Simulation summary

According to PBEsol, Ru2ZnAl3 [No. 65] has a DOS near EF (about ±0.2 eV) of 0.364 states/eV per atom, a directionally averaged bare plasma frequency of 4.600 eV and a product of resistivity and electron mean free path, averaged over directions of 13.64 10⁻¹⁶ Ω m².
At the PET-MAD-S 1.6 (machine-learned potential) level, ZnTi5 [No. 187] shows a Hill shear modulus of 21.60 GPa, a VRH Young's modulus of 60.19 GPa, an elastic constant C11 of 122.0 GPa, an elastic constant C12 of 94.57 GPa, an elastic constant C13 of 56.26 GPa and an elastic constant C33 of 191.9 GPa.